DFT results

tetragonal ordered Hf₀.₅Zr₀.₅O₂ (P4̄m2, no. 115) by HSE06@PBE -> theoretical direct band gap 6.404 eV
trigonal ordered Si₀.₅Ge₀.₅ (P3m1, no. 156), +2% isotropic strain within the (101̄0) plane by DFT-PBEsol -> softest optical mode frequency at q = 0 (negative if unstable) 63.72 cm⁻¹